First-principles data

Task: estimate the SOGGA result for Sn2Al3RhLa3 (#157).
Answer: DOS near E_F (about ±0.4 eV) 0.495 states/eV per atom

Task: estimate the hybrid DFT (HSE06) result for a Nb-on-Ti substitution (NbTi) in magnesium orthotitanate (#55) (substitution level 1/4).
Answer: calculated max. energy gap near E_F 2.971 eV, calculated energy separation between the highest filled and lowest empty states 0.047 eV and largest on-site spin moment 0.580 Bohr magnetons

Task: estimate the PET-OMAD-S (machine-learned potential) result for La3P2 (#166).
Answer: C11 65.95 GPa, C12 43.79 GPa, C13 37.16 GPa, C33 78.98 GPa and C44 -6.58 GPa

Q: What does hybrid DFT (HSE06) give for AuYSrS3 (#11)?
A: The calculated density is 5.527 g/cm3, the average nearest-neighbour interatomic distance is 2.675 Å, the lattice parameter a is 8.153 Å, the b lattice parameter is 3.999 Å, the c lattice constant is 8.928 Å and the cell angle beta (conventional cell) is 104.2 degrees.

Q: What does DFT-PBEsol give for a neutral Zr-on-Nb antisite defect (ZrNb) in Nb2ZrP (#63) (24-atom supercell, referenced to the pure elements)?
A: The defect formation energy is 0.11 eV.

Task: estimate the PBEsol+DMFT result for Pd substituting for Mo (site 2 of 2) in β-MgMoO4 (C2/m) (1 in 4).
Answer: long-time d-shell moment in the paramagnet (maximum over sites) 0.019 Bohr magnetons and largest unscreened (instantaneous) d-shell local moment 1.281 Bohr magnetons

Q: What does DFT-PBEsol give for a (001)-oriented surface of Cu4Y3Si2 (#12) (7.7 Å thin film)?
A: The surface energy is 1.30 J m-2.

Task: estimate the DFT (r2SCAN) result for a neutral Ti interstitial (Ti(i)) in InTi3S6 (#148) (40-atom supercell, referenced to the pure elements).
Answer: defect formation energy -0.71 eV

Q: What does r2SCAN+rVV10 give for the (010) surface of TiNbNi (Ima2) (9.1 Å film)?
A: The surface energy is 2.72 J m-2.

Q: What does DFT-PBEsol give for a neutral Nb vacancy (VNb) in Pt6CrNb (#123) (32-atom supercell) (remark: doubtful)?
A: The total spin magnetic moment of the cell is 11.54 Bohr magnetons.

Q: What does DFT-PBEsol give for a Ge-on-Sn substitution (GeSn) (12-fold site) in Sn2Mn3Se2 (#166) (substitution level 1/8)?
A: The energy of substitution is 0.54 eV.

Q: What does DFT (LDA) give for a neutral Al vacancy (VAl) in AlGa2BAs4 (#160) (72-atom supercell, referenced to the pure elements) (remark: doubtful: it includes the strain energy of another functional's geometry)?
A: The defect formation energy is 2.96 eV.

Task: estimate the HISS result for W4V5Nb (#123).
Answer: calculated band gap E_g 0.00 eV

Q: What does hybrid DFT (HSE06) give for Zr substituting for Bi in tetragonal scheelite BiVO4 (I41/a) (1 in 4) (remark: doubtful)?
A: The calculated max. energy gap near E_F is 1.800 eV.

Q: What does hybrid DFT (HSE06) give for the (100) surface of EuZn2Sn2 (P4/nmm) (6.8 Å film)?
A: The near-E_F spin polarization is -14.64 % and the largest on-site spin moment is 7.020 Bohr magnetons.

Q: What does hybrid DFT (HSE06) give for a neutral H interstitial (H(i)) in Ir4TiLa2Ge3 (#115) (30-atom supercell, referenced to the pure elements) (remark: doubtful: it includes the strain energy of another functional's geometry)?
A: The defect formation energy is -0.24 eV.

Task: estimate the PBEsol+SOC result for SmNaTe2 (#166).
Answer: DOS near E_F (about ±0.2 eV) 2.339 states/eV per atom, largest on-site spin moment 5.246 Bohr magnetons and maximum magnitude of the site-projected orbital moment 2.014 Bohr magnetons

Task: estimate the DFT (r2SCAN) result for InHf4MgN2 (#187).
Answer: DOS near E_F (about ±0.2 eV) 0.403 states/eV per atom

Task: estimate the r2SCAN+SOC result for a neutral Ru vacancy (VRu) in Co2Ru4NbTa (#123) (32-atom supercell).
Answer: DOS near E_F (about ±0.4 eV) 1.073 states/eV per atom

Task: estimate the DFT (r2SCAN) result for Au4Hf3 (#139).
Answer: DOS near E_F (about ±0.4 eV) 0.389 states/eV per atom

Q: What does DFT (r2SCAN) give for PtCs2IClBr2 (#6)?
A: The Debye temperature from elastic wave velocities is 108.2 K.

Q: What does DFT-PBEsol give for HgNaSe (#12) (remark: doubtful: it relaxed to a cell whose proportions differ from the given one's by over 8%)?
A: The hole effective mass m_h* harmonically averaged over directions is 0.481 m0, the polycrystalline shear modulus in the Voigt-Reuss-Hill approximation is 4.82 GPa, the isotropic Young's modulus in the Voigt–Reuss–Hill (VRH) scheme is 13.01 GPa, the Hill-averaged Poisson ratio is 0.349 and the v_L (polycrystal) is 1.849 km s⁻¹.

Task: estimate the HSE12s result for a (100) film of Ba2MgAsSb (about 10 Å thick (on the ordered crystal's own axes), with Ca for the outermost Ba).
Answer: calculated band gap E_g 1.32 eV

Q: What does r2SCAN+D3(BJ) give for ZrICl (#12)?
A: The formation energy from the elements is -1.64 eV per atom.

Q: What does MACE-MPA-0 (machine-learned potential) give for a neutral Zn vacancy (VZn) in ZnRh3 (#194) (24-atom simulation cell, Rh-rich chemical potentials)?
A: The defect formation energy is 1.78 eV.

Q: What does PET-MAD-S 1.6 (machine-learned potential) give for a neutral Se-on-Te antisite defect (SeTe) (site 1 of 2) in Ga3InTeSe3 (#1) (32-atom supercell, referenced to the pure elements) (remark: doubtful: it includes the strain energy of another functional's geometry)?
A: The defect formation energy is -0.51 eV.

Task: estimate the DFT-PBEsol result for a Li-on-Cu substitution (LiCu) in Al4CuTi (#139) (substitution level 1/4).
Answer: DOS near E_F (about ±0.4 eV) 0.846 states/eV per atom

Q: What does DFT-PBEsol give for a neutral N interstitial in Ni4Ga3Ge (R3) (32-atom cell)?
A: The DOS near E_F (about ±0.4 eV) is 0.331 states/eV per atom.

Q: What does optB86b-vdW+SOC give for a Ce-on-La substitution (CeLa) in NiLaO2 (#123) (substitution level 1/8)?
A: The DOS near E_F (about ±0.4 eV) is 0.490 states/eV per atom, the largest on-site spin moment is 0.472 Bohr magnetons and the maximum magnitude of the site-projected orbital moment is 0.123 Bohr magnetons.

Task: estimate the MS1 result for Ti substituting for Nb in Nb3S4 (P63/m) (1 in 12) (remark: doubtful: it includes the strain energy of another functional's geometry).
Answer: energy of substitution -0.73 eV

Task: estimate the DFT (r2SCAN) result for a (001)-oriented surface of BaCs2I4 (#12) (9.3 Å thin film).
Answer: valence band maximum below the vacuum level 5.63 eV

Task: estimate the DFT-PBEsol result for an O-on-P substitution (OP) (site 3 of 3) in Al3NP2 (#115) (substitution level 1/16) (remark: doubtful).
Answer: total spin magnetic moment of the cell 0.185 Bohr magnetons and largest on-site spin moment 0.003 Bohr magnetons